Sc2Au4ZnGa (R-3m), (11-20) surface, 6.9 Å film by DFT-HSE06 => computed band gap 0.00 eV
ZrO2 (Pca21) by DFT-HSE06 => computed band gap 5.54 eV [expt.: ZrO2 (phase not stated): band gap = 5.8 eV (indirect)]
Ti5Fe4Rh (P4/mmm), (110) surface, 6.2 Å film by DFT-r2SCAN (remark: doubtful) => computed band gap 0.00 eV
Ti$_3$B$_3$N (No. 63), (001) surface plane, 6.0 Å thick film by DFT-PBEsol => computed band gap 0.00 eV
tin mercury sulfide SnHgS$_2$ (No. 164), (11$\bar{2}$0) surface plane, 3.6 Å thick film by rev-vdW-DF2 => computed band gap 1.15 eV
potassium bromide KBr$_3$ (No. 2), (001) surface plane, 14.0 Å thick film by DFT-r2SCAN => computed band gap 2.17 eV
ZrOTe (No. 129), free-standing 2D crystal, 1-layer by HSE06+D3 => computed band gap 1.47 eV
rock-salt InSe, (001) surface plane, 17.4 Å thick film by DFT (LDA) => computed band gap 0.00 eV [expt.: bulk InSe (hexagonal): band gap = 1.32 eV (30 K)]
InGa$_2$As$_2$Sb (No. 8), (010) surface plane, 6.3 Å thick film by DFT-HSE06 => computed band gap 0.82 eV
silver indium sulfide AgInS$_2$ (No. 31), (100) surface plane, 4.1 Å thick film by DFT-HSE06 => computed band gap 2.59 eV [expt.: bulk AgInS2 (phase not stated): band gap = 1.9 eV]
Al5Se8, (001) film, about 10 Å thick, with S for the outermost Se by DFT-HSE06 => computed band gap 0.00 eV
intermetallic Pd$_2$In$_3$ (No. 127), (100) surface plane, 10.9 Å thick film by DFT-HSE06 => computed band gap 0.00 eV
copper tungsten oxide Cu$_2$W$_2$O$_7$ (No. 2) by r2SCAN+rVV10 => computed band gap 0.82 eV
Nb6Si3S3Te2Se (P31m) by HSE06+D3(BJ) => computed band gap 0.00 eV
Ta$_2$AlC MAX phase by r2SCAN+SOC => computed band gap 0.00 eV [expt.: band gap = 0 eV (211 MAX phase, a metal, no gap)]
Cd3ZnSe4 (I-42m) by DFT-HSE06 => computed band gap 1.75 eV
monoclinic CaCrMoO6 (Cm, no. 8) by mBEEF => computed band gap 0.00 eV
intermetallic MgCu$_6$Zn$_6$ (No. 191), (10$\bar{1}$1) surface plane, 11.4 Å thick film by DFT-HSE06 => computed band gap 0.00 eV
intermetallic FeCoPdNi (No. 99), (110) surface plane, 7.2 Å thick film by DFT-HSE06 => computed band gap 0.00 eV
TiRu2Si, (110) film, about 15 Å thick, with Ge for the outermost Si by DFT-PBEsol => computed band gap 0.00 eV
intermetallic Nb$_2$Ru (No. 164), (11$\bar{2}$0) surface plane, 6.7 Å thick film by DFT-HSE06 => computed band gap 0.00 eV
Pb3Sn2Se4Te (R3m), (11-20) surface, 6.5 Å film by DFT-HSE06 => computed band gap 0.89 eV
intermetallic Y$_6$CoCu$_5$ (No. 71) by r2SCAN+rVV10 => computed band gap 0.00 eV
TiMo$_2$SiC$_4$ (No. 156), (11$\bar{2}$0) surface plane, 6.6 Å thick film by DFT-HSE06 => computed band gap 0.31 eV